Relaxed structures from a DFT study of these cases, among others:
- a bilayer of PtSSe (S-Pt-Se from the bottom) on GaS in AbbA BaC stacking; sites lettered from the bottom, anions in capitals, strained to a common lattice
- a bilayer of PtSSe (S-Pt-Se from the bottom) on GaS in AbbA CbA stacking; sites lettered from the bottom, anions in capitals, strained to a common lattice
- a bilayer of PtSSe (S-Pt-Se from the bottom) on GaS midway between AbbA BaC and AbbA CbA stacking; sites lettered from the bottom, anions in capitals, strained to a common lattice
- a bilayer of PtSSe (S-Pt-Se from the bottom) on GaS in AbbA AcB stacking; sites lettered from the bottom, anions in capitals, strained to a common lattice
- a bilayer of PtSSe (S-Pt-Se from the bottom) on GaS sliding from AbbA BaC to AbbA CbA stacking; sites lettered from the bottom, anions in capitals, strained to a common lattice
- a bilayer of PtSSe (S-Pt-Se from the bottom) on GaS with its upper layer shifted 1/6 of the cell's long diagonal from AbbA AcB stacking; sites lettered from the bottom, anions in capitals, strained to a common lattice
- a bilayer of PtSSe (S-Pt-Se from the bottom) on GaS with its upper layer shifted 5/12 of the cell's long diagonal from AbbA AcB stacking; sites lettered from the bottom, anions in capitals, strained to a common lattice
- a bilayer of PtSSe (S-Pt-Se from the bottom) on GaS with its upper layer shifted 7/12 of the cell's long diagonal from AbbA AcB stacking; sites lettered from the bottom, anions in capitals, strained to a common lattice

They can include metastable forms, forms that only their symmetry keeps from distorting, and reference structures, such as a clean host or a free molecule. Many lattices were held, and may come from another functional.

A free-standing sheet (2 Ga, 1 Pt, 3 S and 1 Se atoms), relaxed in r2SCAN+rVV10:
7
Lattice="3.1097 -1.7954 0 3.1097 1.7954 0 0 0 25" pbc="T T F"
S 0 0 7.05
Ga 2.073 0 8.12
Ga 2.073 0 10.558
S 0 0 11.628
S 0 0 15.383
Pt 4.146 0 16.616
Se 2.073 0 17.978

A free-standing sheet (2 Ga, 1 Pt, 3 S and 1 Se atoms), relaxed in r2SCAN+rVV10 with the layers' lateral shift held:
7
Lattice="3.1097 -1.7954 0 3.1097 1.7954 0 0 0 25" pbc="T T F"
S 0.011 0 7.185
Ga 2.084 0 8.255
Ga 2.064 0 10.693
S 6.206 0 11.763
S 1.04 0 15.228
Pt 5.181 0 16.461
Se 3.108 0 17.823

A free-standing sheet (2 Ga, 1 Pt, 3 S and 1 Se atoms), relaxed in r2SCAN+rVV10:
7
Lattice="3.1097 -1.7954 0 3.1097 1.7954 0 0 0 25" pbc="T T F"
S 0 0 7.376
Ga 2.073 0 8.446
Ga 2.073 0 10.885
S 0 0 11.953
S 2.073 0 15.06
Pt 0 0 16.291
Se 4.146 0 17.655

A free-standing sheet (2 Ga, 1 Pt, 3 S and 1 Se atoms), relaxed in r2SCAN+rVV10 with the layers' lateral shift held:
7
Lattice="3.1097 -1.7954 0 3.1097 1.7954 0 0 0 25" pbc="T T F"
S 6.215 0 7.345
Ga 2.069 0 8.415
Ga 2.077 0 10.854
S 0.004 0 11.923
S 2.591 0 15.079
Pt 0.518 0 16.31
Se 4.665 0 17.673

A free-standing sheet (2 Ga, 1 Pt, 3 S and 1 Se atoms), relaxed in r2SCAN+rVV10 with the layers' lateral shift held:
7
Lattice="3.1097 -1.7954 0 3.1097 1.7954 0 0 0 25" pbc="T T F"
S 0 0 7.332
Ga 2.072 0 8.402
Ga 2.075 0 10.841
S -0.001 0 11.909
S 3.111 0 15.089
Pt 1.035 0 16.32
Se 5.183 0 17.683

A free-standing sheet (2 Ga, 1 Pt, 3 S and 1 Se atoms), relaxed in r2SCAN+rVV10 with the layers' lateral shift held:
7
Lattice="3.1097 -1.7954 0 3.1097 1.7954 0 0 0 25" pbc="T T F"
S 0.005 0 7.374
Ga 2.077 0 8.444
Ga 2.071 0 10.883
S 6.213 0 11.951
S 3.63 0 15.041
Pt 1.553 0 16.27
Se 5.7 0 17.635

A free-standing sheet (2 Ga, 1 Pt, 3 S and 1 Se atoms), relaxed in r2SCAN+rVV10:
7
Lattice="3.1097 -1.7954 0 3.1097 1.7954 0 0 0 25" pbc="T T F"
S 0 0 7.428
Ga 2.073 0 8.498
Ga 2.073 0 10.936
S 0 0 12.003
S 4.146 0 14.994
Pt 2.073 0 16.221
Se 0 0 17.587

A free-standing sheet (2 Ga, 1 Pt, 3 S and 1 Se atoms), relaxed in r2SCAN+rVV10 with the layers' lateral shift held:
7
Lattice="3.1097 -1.7954 0 3.1097 1.7954 0 0 0 25" pbc="T T F"
S 6.21 0 7.186
Ga 2.064 0 8.256
Ga 2.08 0 10.694
S 0.012 0 11.764
S 5.179 0 15.228
Pt 3.112 0 16.46
Se 1.038 0 17.823

A free-standing sheet (2 Ga, 1 Pt, 3 S and 1 Se atoms), relaxed in rev-vdW-DF2:
7
Lattice="3.1295 -1.8068 0 3.1295 1.8068 0 0 0 25" pbc="T T F"
S 0 0 7.058
Ga 2.086 0 8.145
Ga 2.086 0 10.599
S 0 0 11.688
S 0 0 15.356
Pt 4.173 0 16.589
Se 2.086 0 17.958

A free-standing sheet (2 Ga, 1 Pt, 3 S and 1 Se atoms), relaxed in rev-vdW-DF2 with the layers' lateral shift held:
7
Lattice="3.1295 -1.8068 0 3.1295 1.8068 0 0 0 25" pbc="T T F"
S 0.013 0 7.189
Ga 2.099 0 8.276
Ga 2.075 0 10.73
S 6.244 0 11.818
S 1.046 0 15.208
Pt 5.215 0 16.44
Se 3.128 0 17.81

A free-standing sheet (2 Ga, 1 Pt, 3 S and 1 Se atoms), relaxed in rev-vdW-DF2:
7
Lattice="3.1295 -1.8068 0 3.1295 1.8068 0 0 0 25" pbc="T T F"
S 0 0 7.376
Ga 2.086 0 8.463
Ga 2.086 0 10.918
S 0 0 12.006
S 2.086 0 15.045
Pt 0 0 16.276
Se 4.173 0 17.647

A free-standing sheet (2 Ga, 1 Pt, 3 S and 1 Se atoms), relaxed in rev-vdW-DF2 with the layers' lateral shift held:
7
Lattice="3.1295 -1.8068 0 3.1295 1.8068 0 0 0 25" pbc="T T F"
S 6.254 0 7.346
Ga 2.081 0 8.433
Ga 2.092 0 10.888
S 0.005 0 11.976
S 2.608 0 15.062
Pt 0.521 0 16.293
Se 4.695 0 17.664

A free-standing sheet (2 Ga, 1 Pt, 3 S and 1 Se atoms), relaxed in rev-vdW-DF2 with the layers' lateral shift held:
7
Lattice="3.1295 -1.8068 0 3.1295 1.8068 0 0 0 25" pbc="T T F"
S 0.001 0 7.341
Ga 2.087 0 8.428
Ga 2.088 0 10.883
S 6.257 0 11.971
S 3.131 0 15.062
Pt 1.042 0 16.292
Se 5.216 0 17.663

A free-standing sheet (2 Ga, 1 Pt, 3 S and 1 Se atoms), relaxed in rev-vdW-DF2 with the layers' lateral shift held:
7
Lattice="3.1295 -1.8068 0 3.1295 1.8068 0 0 0 25" pbc="T T F"
S 0.008 0 7.397
Ga 2.094 0 8.484
Ga 2.081 0 10.939
S 6.249 0 12.026
S 3.654 0 14.996
Pt 1.563 0 16.223
Se 5.737 0 17.596

A free-standing sheet (2 Ga, 1 Pt, 3 S and 1 Se atoms), relaxed in rev-vdW-DF2:
7
Lattice="3.1295 -1.8068 0 3.1295 1.8068 0 0 0 25" pbc="T T F"
S 0 0 7.461
Ga 2.086 0 8.548
Ga 2.086 0 11.004
S 0 0 12.09
S 4.173 0 14.934
Pt 2.086 0 16.159
Se 0 0 17.533

A free-standing sheet (2 Ga, 1 Pt, 3 S and 1 Se atoms), relaxed in rev-vdW-DF2 with the layers' lateral shift held:
7
Lattice="3.1295 -1.8068 0 3.1295 1.8068 0 0 0 25" pbc="T T F"
S 6.246 0 7.194
Ga 2.073 0 8.281
Ga 2.097 0 10.736
S 0.016 0 11.824
S 5.212 0 15.201
Pt 3.132 0 16.433
Se 1.045 0 17.802

A free-standing sheet (2 Ga, 1 Pt, 3 S and 1 Se atoms), relaxed in optB86b-vdW:
7
Lattice="3.1244 -1.8039 0 3.1244 1.8039 0 0 0 25" pbc="T T F"
S 0 0 7.059
Ga 2.083 0 8.148
Ga 2.083 0 10.598
S 0 0 11.688
S 0 0 15.348
Pt 4.166 0 16.584
Se 2.083 0 17.956

A free-standing sheet (2 Ga, 1 Pt, 3 S and 1 Se atoms), relaxed in optB86b-vdW with the layers' lateral shift held:
7
Lattice="3.1244 -1.8039 0 3.1244 1.8039 0 0 0 25" pbc="T T F"
S 0.014 0 7.187
Ga 2.097 0 8.275
Ga 2.071 0 10.726
S 6.233 0 11.815
S 1.044 0 15.205
Pt 5.206 0 16.439
Se 3.123 0 17.811

A free-standing sheet (2 Ga, 1 Pt, 3 S and 1 Se atoms), relaxed in optB86b-vdW:
7
Lattice="3.1244 -1.8039 0 3.1244 1.8039 0 0 0 25" pbc="T T F"
S 0 0 7.372
Ga 2.083 0 8.46
Ga 2.083 0 10.911
S 0 0 12.001
S 2.083 0 15.044
Pt 0 0 16.278
Se 4.166 0 17.651

A free-standing sheet (2 Ga, 1 Pt, 3 S and 1 Se atoms), relaxed in optB86b-vdW with the layers' lateral shift held:
7
Lattice="3.1244 -1.8039 0 3.1244 1.8039 0 0 0 25" pbc="T T F"
S 6.244 0 7.343
Ga 2.078 0 8.432
Ga 2.088 0 10.883
S 0.005 0 11.972
S 2.603 0 15.06
Pt 0.521 0 16.293
Se 4.687 0 17.666

A free-standing sheet (2 Ga, 1 Pt, 3 S and 1 Se atoms), relaxed in optB86b-vdW with the layers' lateral shift held:
7
Lattice="3.1244 -1.8039 0 3.1244 1.8039 0 0 0 25" pbc="T T F"
S 0 0 7.337
Ga 2.083 0 8.426
Ga 2.084 0 10.876
S 6.247 0 11.965
S 3.126 0 15.061
Pt 1.04 0 16.293
Se 5.207 0 17.667

A free-standing sheet (2 Ga, 1 Pt, 3 S and 1 Se atoms), relaxed in optB86b-vdW with the layers' lateral shift held:
7
Lattice="3.1244 -1.8039 0 3.1244 1.8039 0 0 0 25" pbc="T T F"
S 0.008 0 7.389
Ga 2.091 0 8.478
Ga 2.078 0 10.929
S 6.238 0 12.017
S 3.648 0 15
Pt 1.56 0 16.23
Se 5.727 0 17.605

A free-standing sheet (2 Ga, 1 Pt, 3 S and 1 Se atoms), relaxed in optB86b-vdW:
7
Lattice="3.1244 -1.8039 0 3.1244 1.8039 0 0 0 25" pbc="T T F"
S 0 0 7.451
Ga 2.083 0 8.539
Ga 2.083 0 10.991
S 0 0 12.078
S 4.166 0 14.942
Pt 2.083 0 16.17
Se 0 0 17.547

A free-standing sheet (2 Ga, 1 Pt, 3 S and 1 Se atoms), relaxed in optB86b-vdW with the layers' lateral shift held:
7
Lattice="3.1244 -1.8039 0 3.1244 1.8039 0 0 0 25" pbc="T T F"
S 6.235 0 7.194
Ga 2.07 0 8.282
Ga 2.093 0 10.733
S 0.016 0 11.822
S 5.204 0 15.195
Pt 3.127 0 16.429
Se 1.043 0 17.802

A free-standing sheet (2 Ga, 1 Pt, 3 S and 1 Se atoms), relaxed in LDA:
7
Lattice="3.0849 -1.7811 0 3.0849 1.7811 0 0 0 25" pbc="T T F"
S 0 0 7.131
Ga 2.057 0 8.199
Ga 2.057 0 10.61
S 0 0 11.68
S 0 0 15.321
Pt 4.113 0 16.531
Se 2.057 0 17.881

A free-standing sheet (2 Ga, 1 Pt, 3 S and 1 Se atoms), relaxed in LDA with the layers' lateral shift held:
7
Lattice="3.0849 -1.7811 0 3.0849 1.7811 0 0 0 25" pbc="T T F"
S 0.009 0 7.272
Ga 2.066 0 8.34
Ga 2.049 0 10.751
S 6.16 0 11.821
S 1.03 0 15.159
Pt 5.14 0 16.368
Se 3.084 0 17.719

A free-standing sheet (2 Ga, 1 Pt, 3 S and 1 Se atoms), relaxed in LDA:
7
Lattice="3.0849 -1.7811 0 3.0849 1.7811 0 0 0 25" pbc="T T F"
S 0 0 7.481
Ga 2.057 0 8.549
Ga 2.057 0 10.96
S 0 0 12.03
S 2.057 0 14.964
Pt 0 0 16.172
Se 4.113 0 17.524

A free-standing sheet (2 Ga, 1 Pt, 3 S and 1 Se atoms), relaxed in LDA with the layers' lateral shift held:
7
Lattice="3.0849 -1.7811 0 3.0849 1.7811 0 0 0 25" pbc="T T F"
S 6.165 0 7.452
Ga 2.052 0 8.52
Ga 2.062 0 10.931
S 0.004 0 12.001
S 2.571 0 14.981
Pt 0.514 0 16.188
Se 4.628 0 17.541

A free-standing sheet (2 Ga, 1 Pt, 3 S and 1 Se atoms), relaxed in LDA with the layers' lateral shift held:
7
Lattice="3.0849 -1.7811 0 3.0849 1.7811 0 0 0 25" pbc="T T F"
S 0 0 7.448
Ga 2.057 0 8.516
Ga 2.058 0 10.927
S 6.168 0 11.997
S 3.086 0 14.979
Pt 1.027 0 16.186
Se 5.142 0 17.539

A free-standing sheet (2 Ga, 1 Pt, 3 S and 1 Se atoms), relaxed in LDA with the layers' lateral shift held:
7
Lattice="3.0849 -1.7811 0 3.0849 1.7811 0 0 0 25" pbc="T T F"
S 0.008 0 7.519
Ga 2.064 0 8.587
Ga 2.052 0 10.999
S 6.159 0 12.068
S 3.602 0 14.893
Pt 1.54 0 16.096
Se 5.655 0 17.451

A free-standing sheet (2 Ga, 1 Pt, 3 S and 1 Se atoms), relaxed in LDA:
7
Lattice="3.0849 -1.7811 0 3.0849 1.7811 0 0 0 25" pbc="T T F"
S 0 0 7.608
Ga 2.057 0 8.676
Ga 2.057 0 11.088
S 0 0 12.156
S 4.113 0 14.798
Pt 2.057 0 15.998
Se 0 0 17.356

A free-standing sheet (2 Ga, 1 Pt, 3 S and 1 Se atoms), relaxed in LDA with the layers' lateral shift held:
7
Lattice="3.0849 -1.7811 0 3.0849 1.7811 0 0 0 25" pbc="T T F"
S 6.161 0 7.278
Ga 2.048 0 8.346
Ga 2.063 0 10.756
S 0.01 0 11.826
S 5.139 0 15.152
Pt 3.087 0 16.36
Se 1.029 0 17.711

A free-standing sheet (2 Ga, 1 Pt, 3 S and 1 Se atoms), relaxed in r2SCAN+rVV10 with the layers' lateral shift held:
7
Lattice="3.1097 -1.7954 0 3.1097 1.7954 0 0 0 25" pbc="T T F"
S 3.109 1.784 7.271
Ga 2.072 -0.012 8.341
Ga 2.075 0.009 10.78
S 3.11 -1.781 11.849
S 3.11 0.445 15.151
Pt 1.036 0.451 16.383
Se 5.183 0.451 17.746
